First-principles data

bare W(110), reaction Mo(cht)(CO)3 → C10H7MoO3* + H* (by C-H scission; Mo(cht)(CO)3 = tricarbonyl(cycloheptatriene)molybdenum) at a full inhibitor layer of butylphosphonic acid (bound by BuPO3H2 → PC4H10O3* + ½ H2; 5.4 per nm²), 1.48 nm² cell by rev-vdW-DF2//r2SCAN+rVV10 (remark: not checked against measurements; a surface atom is drawn up, over an unknown barrier; from a constrained structure, not a true saddle; the inhibitors move aside, over an unknown barrier) → transition-state energy (relative to the separated reactants) 9.41 eV, activation barrier (from the adsorbed state) 9.97 eV, shift of the transition-state energy by the inhibitor (inhibited less uninhibited surface, each at its best site) 14.66 eV
clean Ru(10-10) surface, reaction Ru(EtCp)2 → C14H17Ru* + H* (by C-H scission; Ru(EtCp)2 = bis(ethylcyclopentadienyl)ruthenium), supercell area of 0.92 nm² by optB88-vdW//r2SCAN+rVV10 (remark: r2SCAN+rVV10 missed its lab check on barriers; crowded by its periodic images; its electronic state is in doubt; r2SCAN+rVV10's magnetism here may be an artefact) → transition-state energy (relative to the separated reactants) -3.14 eV
a-HfO2 with a surface OH coverage of 6.7 per nm², reaction [C3H3N2]H* + Hf(NMe2)4 → [C3H3N2]Hf(NMe2)3* + HNMe2 (Hf(NMe2)4 = tetrakis(dimethylamido)hafnium) at a full inhibitor layer of imidazole (bound by imidazole + OH* → C3H3N2* + H2O; 3.3 per nm²), supercell area of 1.19 nm² by r2SCAN+rVV10 (remark: not checked against measurements; one patch of a glass that a learned potential made) → transition-state energy (relative to the separated reactants) -0.97 eV, reaction energy (from the separated reactants to the adsorbed products) -1.83 eV, reaction energy (from the separated reactants to the separated products) -1.21 eV
bare TiN(100), reaction TiI4 → TiI3* + I* at a full inhibitor layer of aniline (bound by aniline → C6H6N* + ½ H2; 4.5 per nm²), 1.78 nm² cell by optB88-vdW//r2SCAN+rVV10 (remark: not checked against measurements; an unconfirmed saddle) → transition-state energy (relative to the separated reactants) 1.48 eV, activation barrier (from the adsorbed state) 2.12 eV, shift of the transition-state energy by the inhibitor (inhibited less uninhibited surface, each at its best site) 4.78 eV